DFT results

The Al_Cr defect in L12 CrPt3 (1 in 8) was studied in DFT (r2SCAN), where its electronic density of states near the Fermi level (within about 0.4 eV) equals 1.048 states/eV per atom, its spin polarization near E_F equals 46.30 %, its net spin magnetisation per cell equals 21.35 μB and its maximum spin magnetic moment on a single atom equals 3.240 μB.
MgZnAl (P31m, trigonal) was studied in LAK, where its electronic density of states near the Fermi level (within about 0.4 eV) equals 0.306 states/eV per atom.
Within sX-LDA, the Sn_Si defect (9-fold site) in LaPd6Si4 (P-6m2, hexagonal) (1 in 12) is found to have an electronic density of states near the Fermi level (within about 0.4 eV) of 0.403 states/eV per atom.
Mg14YSc (P4/mmm) was studied in HISS, where its electronic density of states near the Fermi level (within about 0.4 eV) equals 0.408 states/eV per atom.
La2CrIr3P4 (P-4m2, tetragonal) was studied in HSE12s (remark: not the ground state), where its electronic density of states near the Fermi level (within about 0.4 eV) equals 0.251 states/eV per atom, its spin polarization near E_F equals -4.11 % and its maximum spin magnetic moment on a single atom equals 3.482 μB.
Within DFT (PBEsol), the V_P⁰ defect (site 2 of 3) in Sr2AgCu3P4 (P-4m2, tetragonal) (30-atom cell) (remark: doubtful: it relaxed to a cell whose proportions differ from the given one's by over 8%) is found to have an electronic density of states near the Fermi level (within about 0.4 eV) of 0.332 states/eV per atom.
CaRhSb2 (R3m, rhombohedral) was studied in DFT (r2SCAN), where its electronic density of states near the Fermi level (within about 0.4 eV) equals 0.377 states/eV per atom.
The Au_Ge defect in L21 MnCo2Ge (1 in 8) was studied in DFT (r2SCAN), where its electronic density of states near the Fermi level (within about 0.4 eV) equals 0.448 states/eV per atom, its spin polarization near E_F equals 22.64 %, its net spin magnetisation per cell equals 42.99 μB and its maximum spin magnetic moment on a single atom equals 3.360 μB.
Within DFT (r2SCAN), MgLa2YO (P4/mmm, tetragonal) is found to have an electronic density of states near the Fermi level (within about 0.4 eV) of 0.806 states/eV per atom.
Within DFT (r2SCAN), the V_Ge⁰ defect (site 4 of 4) in Sn3Ge4Si5 (P1, triclinic) (24-atom cell) is found to have an electronic density of states near the Fermi level (within about 0.4 eV) of 0.183 states/eV per atom.
Within HISS, the C_i⁰ defect in Hf3Co4Ge4 (Immm, orthorhombic) (33-atom cell) is found to have an electronic density of states near the Fermi level (within about 0.4 eV) of 0.317 states/eV per atom.
Ti6NO (P-31c) was studied in DFT (r2SCAN), where its electronic density of states near the Fermi level (within about 0.4 eV) equals 0.607 states/eV per atom.
Within DFT (r2SCAN), Hf12In3Ga (P4/mmm, tetragonal) is found to have an electronic density of states near the Fermi level (within about 0.4 eV) of 0.783 states/eV per atom.
The V_Sn⁰ defect in Sc4Ru2GaSn (R-3m, rhombohedral) (32-atom cell) was studied in HSEsol, where its electronic density of states near the Fermi level (within about 0.4 eV) equals 0.388 states/eV per atom.
The Mg_i⁰ defect in MgLa2Au3Ga4 (P-4m2, tetragonal) (30-atom cell) was studied in r2SCAN+SOC, where its electronic density of states near the Fermi level (within about 0.4 eV) equals 0.395 states/eV per atom.
Within DFT (r2SCAN), the Sb_Si defect (next to 6 Ni and 2 Si) in PtNi3Si4 (P2_1/m, monoclinic) (1 in 16) is found to have an electronic density of states near the Fermi level (within about 0.4 eV) of 0.303 states/eV per atom.
The Hg_Ga defect in L12 Fe3Ga (1 in 8) was studied in hybrid DFT (HSE06), where its electronic density of states near the Fermi level (within about 0.4 eV) equals 0.453 states/eV per atom, its spin polarization near E_F equals -40.49 %, its net spin magnetisation per cell equals 69.67 μB and its maximum spin magnetic moment on a single atom equals 3.123 μB.
The Ag_Ru defect (site 2 of 3) in Ru5Ni3 (P-6m2, hexagonal) (5% Ag) was studied in hybrid DFT (HSE06), where its electronic density of states near the Fermi level (within about 0.4 eV) equals 0.751 states/eV per atom.
PtCu3 (Fmmm, orthorhombic) was studied in DFT (r2SCAN), where its electronic density of states near the Fermi level (within about 0.4 eV) equals 0.364 states/eV per atom, its Voigt–Reuss–Hill shear modulus equals 56.73 GPa, its modulus of elasticity (Hill average) equals 154.7 GPa, its Poisson's ratio (Voigt–Reuss–Hill average) equals 0.364, its longitudinal sound velocity v_l (polycrystalline) equals 4.551 km s⁻¹ and its polycrystalline shear wave velocity equals 2.107 km s⁻¹.
Within DFT (r2SCAN), the Cu_Mg defect in SrCa2MgAu4 (R-3m, rhombohedral) (1 in 4) is found to have an electronic density of states near the Fermi level (within about 0.4 eV) of 0.480 states/eV per atom.
Within LDA (VWN), Ca20InHg11 (Cmm2, orthorhombic) is found to have an electronic density of states near the Fermi level (within about 0.4 eV) of 0.940 states/eV per atom.
Within LAK, Au4In3Sn2Sb (P3m1, trigonal) is found to have an electronic density of states near the Fermi level (within about 0.4 eV) of 0.348 states/eV per atom.
Within MS0, BaMgSnAs2 (Cc, monoclinic) is found to have an electronic density of states near the Fermi level (within about 0.4 eV) of 0.124 states/eV per atom.
Within DFT-LDA, a neutral Cu vacancy in ZrCu4Zn (F-43m) (24-atom cell) is found to have an electronic density of states near the Fermi level (within about 0.4 eV) of 0.416 states/eV per atom.
Pt9Sn2Bi (P4/mmm, tetragonal) was studied in optPBE-vdW, where its electronic density of states near the Fermi level (within about 0.4 eV) equals 0.508 states/eV per atom.
Within DFT-LDA, Co3Cu5 (R-3m, rhombohedral) is found to have an electronic density of states near the Fermi level (within about 0.4 eV) of 0.904 states/eV per atom, a spin polarization near E_F of -53.80 % and a maximum spin magnetic moment on a single atom of 1.396 μB.
Within DFT (r2SCAN), In4HgTe3 (P2/c, monoclinic) is found to have an electronic density of states near the Fermi level (within about 0.4 eV) of 0.351 states/eV per atom.
Hf2Pd2Cu2InGa (P-4m2, tetragonal) was studied in DFT-LDA, where its electronic density of states near the Fermi level (within about 0.4 eV) equals 0.387 states/eV per atom.
Within r2SCAN+D3(BJ), Ti3Ag2 (I4/mmm) is found to have an electronic density of states near the Fermi level (within about 0.4 eV) of 1.013 states/eV per atom.
A neutral Pd vacancy in Mn3Pd4Zn (I4/mmm) (32-atom cell) was studied in DFT (PBEsol), where its electronic density of states near the Fermi level (within about 0.4 eV) equals 0.406 states/eV per atom, its net spin magnetisation per cell equals 0.024 μB and its maximum spin magnetic moment on a single atom equals 3.918 μB.
Within DFT (PBEsol), Hf12Zn11CoN4 (R3m) (remark: doubtful: the average over energy may be far from the value at the Fermi level itself, and can even change the other way) is found to have an electronic density of states near the Fermi level (within about 0.4 eV) of 0.578 states/eV per atom.
Within TM, the Sb_Pt defect in K2BaPtO4 (I-4m2, tetragonal) (1 in 4) is found to have an electronic density of states near the Fermi level (within about 0.4 eV) of 0.712 states/eV per atom.